formula, case, theory, remark, result
amorphous W71Zr29, -, r²SCAN, a learned potential made the glass; some cells are partly ordered; this method failed its lab check, thermal conductivity (electron + phonon) at 100 K 2.12 W m⁻¹ K⁻¹; thermal conductivity (electron + phonon) at 150 K 3.01 W m⁻¹ K⁻¹; thermal conductivity (electron + phonon) at 200 K 3.87 W m⁻¹ K⁻¹; thermal conductivity (electron + phonon) at 250 K 4.73 W m⁻¹ K⁻¹; thermal conductivity (electron + phonon) at 400 K 7.31 W m⁻¹ K⁻¹; thermal conductivity (electron + phonon) at 500 K 9.05 W m⁻¹ K⁻¹
WNiN glass (atomic ratio W:Ni:N = 49:30:21), -, r²SCAN, a learned potential made the glass, mass density (ρ) 14.5 g/cc
GeAsTe glass (atomic ratio Ge:As:Te = 9:47:44), -, r²SCAN+rVV10, a learned potential made the glass, harmonic vibrational heat capacity per unit mass at 500 K 0.251 J/g·K; harmonic vibrational heat capacity per unit mass at 600 K 0.252 J/g·K
SnO₂ glass, "substitutional Al impurity at the Sn site, site-averaged", HSE, this method failed its lab check; a learned potential made the glass, (0/-) thermodynamic transition level above the valence band edge 0.98 eV; (0/-) thermodynamic transition level below the conduction band edge 1.33 eV